interstitial O defect at the 180° domain wall lying on (100) in the polar Pca21 phase of Hf<sub>0.5</sub>Zr<sub>0.5</sub>O<sub>2</sub>, tetragonal pattern reversed, polar layers in register, cation planes alternating along c, charge -2, defect at (0, 0, 0.5) in the non-polar parent cell, one defect per 51 Å² of wall / r2SCAN+rVV10 (remark: not checked against measurements; uncorrected for its images' field, which can attract the wall) / size of its energy difference between the two domains: 0.009 eV
Si_Hf–V_O complex at the 180° (010) domain wall in orthorhombic Pca2_1 HfO<sub>2</sub>, X<sub>2</sub>^- mode keeps its sign across the DW, polar layers unshifted, q = 0, pair at (0, 0, 0) and (0.25, -0.25, 0.25) in the nonpolar reference cell, O_3c site, 1 pair/53 Å² of DW / r2SCAN on r2SCAN+rVV10 geometries (remark: not checked against measurements; the defect partly reverses its neighbours) / size of its energy difference between the two domains: 0.405 eV